| Crystal | Symmetry | Case | Functional | Result |
|---|---|---|---|---|
| Ba3As2Sb | P-62m | -1.2% biaxial strain in the (10-10) plane | HSE06 | cell volume per atom 38.0 Å3/atom |
| ordered Sc0.8Ga0.2N | I-4m2 | - | HSE12 | computed Eg (direct) 3.838 eV |
| Mo2VSe2Te4 | P3m1 | +2% biaxial strain in the (0001) plane | revTPSS | largest on-site spin moment 1.224 Bohr magnetons |
| Ni3Au4 | I4/mmm | uniaxially strained by -1.2% along [100] | r²SCAN | D(E) averaged from about 0.2 eV below to about 0.2 eV above EF 0.740 states/eV per atom; spin polarization near the Fermi level -47.97 %; largest on-site spin moment 0.684 Bohr magnetons |
| PtAgCu6 | P4/mmm | - | BEEF-vdW | formation enthalpy -0.04 eV/atom |
| CrFe2Ni9 | P4/mmm | - | HSE06 | formation enthalpy -0.17 eV/atom |
| C7H3F2P | P2_1/m | - | LDA | computed Eg (direct) 2.797 eV |
| SbTeSe3 | P2_1/m | - | PBEsol | D(E) averaged from about 0.2 eV below to about 0.2 eV above EF 0.350 states/eV per atom |